Calculated properties

## beta-silicon nitride, Si-site Fe, charge +1, spin 5/2, about Cs symmetry, nucleus: N with 2 Si at 1.74 Å and 1 Fe at 1.85 Å, 1.85 Å from the atom with the most spin
HSE06 hybrid DFT results
remark: a state with opposed spins is lower; not HSE06's ground state
¹⁴N A-tensor eigenvalue of smallest magnitude: 4.33 MHz
intermediate-magnitude principal value of the ¹⁴N hyperfine tensor: -4.53 MHz
¹⁴N HFC tensor principal value of greatest magnitude: 6.96 MHz
part of the ¹⁴N hyperfine constant a_iso due to core-electron spin polarization: 2.14 MHz